Simulation summary

Crystal & Symmetry & Method & Remark & Formation energy [eV per atom] \\
\hline
lead hafnium ruthenium oxide (Pb2HfRuO6) & I4mm & DFT-PBE & doubtful: it includes the strain energy of another functional's geometry & -1.8 \\
yttrium scandium nitride (YScN2) & I41/amd & DFT-PBE & - & -1.8 \\
rubidium lead tin iodide (Rb2PbSnI6) & P4/mmm & DFT-PBE & - & -1.0 \\
PbSiGe2 & P3m1 & r2SCAN+rVV10 & doubtful: it includes the strain energy of another functional's geometry & 0.3 \\